Simulation summary

* Ba2SnTiO6 (#38): hybrid DFT (HSE06) calculated minimum direct band gap 4.094 eV
* Pt2Se3Te (#164): r2SCAN+D3(BJ) volume per atom 21.6 Å3/atom
* SnSi7 (#215): GFN1-xTB (tight binding) bulk modulus K 85 GPa
* Al3NO3 (#166): TASK calculated energy gap 6.34 eV
* HfZr2WI12 (#166): DFT (PBE) calculated energy gap 0.00 eV
* RuCu2Al6 (#69): DFT (PBEsol) (remark: doubtful) density of states within about 0.4 eV of the Fermi energy 0.449 states/eV per atom
* Nb2CSi (#166): DFT (PBE) density of states within about 0.2 eV of the Fermi energy 0.680 states/eV per atom, avg. Fermi velocity vF 4.680 10⁵ m/s
* LiBiO2 (#99): rev-vdW-DF2 calculated density 7.291 g/cm3, mean distance to the closest neighbouring atom 2.058 Å, lattice parameter a 3.952 Å, lattice parameter c 3.615 Å, Bi-site bond length averaged over the 4 nearest neighbours 2.244 Å